Crystal & Space group & System & Method & Remark & Result & experiment \\
\hline
VAu7Cu8 & I4/mmm, tetragonal & middle pair & HSE06 & doubtful & net spin magnetic moment per cell 6.368 μB & - \\
KMg2Cd2As3 & R-3m, rhombohedral & (11-20) facet, 4.4-Å-thick slab & PET-MAD-S 1.6 (machine-learned potential) & - & γ_surf 0.52 J/m² & - \\
CuMnFe4O8 & F-43m & neutral Li interstitial, 28-atom cell & r2SCAN & - & max. displacement of host atoms 0.762 Å & - \\
HfVF6 & Fm-3m, cubic & Cl_{F}, x_Cl = 16.7% & mTASK & - & net spin magnetic moment per cell 3 μB; maximum site-projected spin moment 2.834 μB & - \\
cubic perovskite CsFeF3 & - & neutral H_{i}, supercell size: 35 atoms & r²SCAN+rVV10 & - & spin polarisation near the Fermi level -100 %; net spin magnetic moment per cell 29 μB; maximum site-projected spin moment 3.589 μB & - \\
La4YSe5 & I4/m, tetragonal & (001) facet, 9.0-Å-thick slab & HSE12s & - & work function 2.22 eV & - \\
Ta3W5 & P4/mmm, tetragonal & - & r2SCAN & - & formation energy from the elements -0.11 eV/atom & - \\
MgCu2SiSe3Te & Cm, monoclinic & (010) facet, 12.2-Å-thick slab & LDA & doubtful: it includes the strain energy of another functional's geometry & γ_surf 0.76 J/m² & - \\
Cd2SeS & P-4m2, tetragonal & - & Stillinger-Weber (force field) & - & average volume per atom 26.2 Å^3/atom & - \\
Pd3Au3Ga2 & P-62m, hexagonal & Li_{Pd}, 1 of 9 replaced & r²SCAN+rVV10 & - & energy of substitution -0.10 eV & - \\
SrMnSi & P4/nmm, tetragonal & (100) facet, 7.9-Å-thick slab & r2SCAN & doubtful & work function 2.95 eV & - \\
Co & Fm-3m, cubic & (111) facet, 6.0-Å-thick slab & LDA & - & DOS near EF (about ±0.2 eV) 1.311 states/eV per atom; spin polarisation near the Fermi level -75.38 %; maximum site-projected spin moment 1.688 μB; magnetocrystalline anisotropy energy (MAE, easy axis positive) 0.160 meV atom⁻¹; MAE per unit area of the film (positive for easy axis) 1.516 mJ/m²; atomic orbital magnetic moment (most magnetic element) 0.057 μB & - \\
KTlSe3 & Cmc21, orthorhombic & Zn_{Tl}, 1 of 8 replaced & PBEsol & doubtful & energy of substitution 0.75 eV & - \\
Ca2Ir2In & P4/mbm, tetragonal & (100) facet, 13.7-Å-thick slab & PBEsol & - & work function 3.09 eV & - \\
Pd8SbP2 & C2/m, monoclinic & (100) facet, 7.1-Å-thick slab & r²SCAN+SOC & - & work function 4.67 eV & - \\
V3C & Pnma, orthorhombic & - & PBEsol & - & theoretical electronic band gap 0.00 eV & - \\
MgRuGa2 & P21/c, monoclinic & (010) facet, 3.7-Å-thick slab & LDA & - & DOS near EF (about ±0.2 eV) 0.626 states/eV per atom & - \\
Li4Sr3Ge2N6 & C2/m, monoclinic & - & r²SCAN+D3(BJ)-ATM & - & theoretical largest energy gap near the Fermi level 2.763 eV; theoretical E_gap (HOMO-LUMO) 2.763 eV & - \\
zinc-blende GaAs & - & Re_{Ga}, 1 of 16 replaced & GW (G₀W₀@r²SCAN) & - & theoretical largest energy gap near the Fermi level 0.878 eV; theoretical E_gap (HOMO-LUMO) 0.878 eV & undoped GaAs (zincblende, F-43m): band gap = 1.4 eV \\
Mg4AgIn5 & P4/mmm, tetragonal & - & r2SCAN & - & DOS near EF (about ±0.2 eV) 0.319 states/eV per atom & - \\
Fe6Co & - & (11-20)-oriented slab, ~10 Å slab cut parallel to {321} of the cubic parent structure, with Mn occupying the outermost Fe sites & HSE12s & - & theoretical electronic band gap 0.00 eV & - \\
Nb10Ge7 & P-31m, trigonal & (10-10) facet, 13.4-Å-thick slab & r²SCAN+rVV10 & - & DOS near EF (about ±0.2 eV) 0.624 states/eV per atom & - \\
Pb6SeS2Br6 & C2/m, monoclinic & - & LDA & doubtful: it includes the strain energy of another functional's geometry & formation energy from the elements -0.91 eV/atom & - \\
Mg5Zn & P-6m2, hexagonal & (11-20) facet, 9.4-Å-thick slab & LDA & doubtful: it includes the strain energy of another functional's geometry & γ_surf 0.89 J/m² & - \\
Ba4Pb2Bi5 & P2/m, monoclinic & - & HISS & - & average volume per atom 38.7 Å^3/atom & - \\
InBiO2 & P63/mmc, hexagonal & (10-10) facet, 11.6-Å-thick slab & PET-OMat-S (machine-learned potential) & - & γ_surf 0.50 J/m² & - \\
TiNb5 & Cmmm, orthorhombic & (100) facet, 9.2-Å-thick slab & HSEsol & - & theoretical electronic band gap 0.00 eV & - \\
V2Pd & P4/nmm, tetragonal & - & HSE06 & - & theoretical electronic band gap 0.00 eV & - \\
Hf5Bi4 & I4/m, tetragonal & (001) facet, 5.7-Å-thick slab & HSE06 & doubtful: it includes the strain energy of another functional's geometry & γ_surf 1.14 J/m² & - \\
Fe2Ni7 & P-31m & - & PBEsol & - & magnetization M 1.07 Bohr magnetons per atom & - \\
Mo2VSnS8 & P3m1, trigonal & In_{Mo} (site 1 of 2), 1 of 6 replaced & MACE-MPA-0 (machine-learned potential) & doubtful: it includes the strain energy of another functional's geometry & energy of substitution 3.50 eV & - \\
Sn3GeSi2N8 & R3m, rhombohedral & C_{N} (next to 2 Si and 2 Sn), 1 of 16 replaced & PBEsol & - & energy of substitution 3.07 eV & - \\